{"compound": "H-decorated As vacancy near the Al₂O₃ interface on the As-terminated GaAs(001) surface", "system": "0.7 Å into the GaAs from interface 1, the upper As-terminated (001) face of GaAs against Al2O3", "method": "DFT-r2SCAN", "remark": "one site in one model; the glass itself may hold the carrier; its depth differs with its charge; the same calculation in HSE06 missed its lab check", "(0/-1) charge transition level above the VBM of GaAs [eV]": 0.46}
{"compound": "arsenic vacancy near the HfO₂/GaAs(110) interface", "system": "3.1 Å into the GaAs from interface 1, the upper (110) face of GaAs against HfO2, at a site bonded to 4 Ga", "method": "DFT-r2SCAN", "remark": "one site in one model; a metastable level in HSE06; the defect moves or rebonds away from this site; the same calculation in HSE06 missed its lab check", "(+1/0) charge transition level above the VBM of GaAs [eV]": 0.52, "(0/-1) charge transition level above the VBM of GaAs [eV]": 0.18}
{"compound": "H interstitial near the interface of pseudomorphic In₀.₅Ga₀.₅P with GaAs(001)", "system": "7.1 Å into the GaAs from interface 1, bonded to 1 As + 1 Ga at charge +1, bonded to 1 Ga at charge -1", "method": "HISS", "remark": "one site in one model; the same calculation in HSE06 missed its lab check", "(+1/-1) charge transition level above the VBM of GaAs [eV]": 1.03}